DFT results

Calculations on an In atom (bonded to 5 O; 2.48 Å from the defect) at an O vacancy holding one H (charge +1; as H on metal; the missing O was bonded to 1 In and 2 Ga; nearest metals Ga at 1.8 Å, Ga at 2.0 Å, In at 2.5 Å, In at 3.2 Å and Zn at 3.2 Å) in a-InGaZnO4 model prepared by cooling at 270 K/ps with r²SCAN (remark: such values missed their lab check, which had only other elements; a learned potential made the glass; includes a lasting rearrangement of the glass) yield a nuclear quadrupole interaction constant C_Q(¹¹⁵In) of -321 MHz and an asymmetry parameter η of the electric field gradient tensor of 0.73. With LAK on r2SCAN geometries, we obtain for an In atom (bonded to 6 O at 2.10 to 2.29 Å) in amorphous form of In2O3 (melt-quench model no. 1, without defects) (remark: such values missed their lab check, which had only other elements; a learned potential made the glass; the sign means little, as η is near 1) a nuclear quadrupole interaction constant C_Q(¹¹⁵In) of 173 MHz.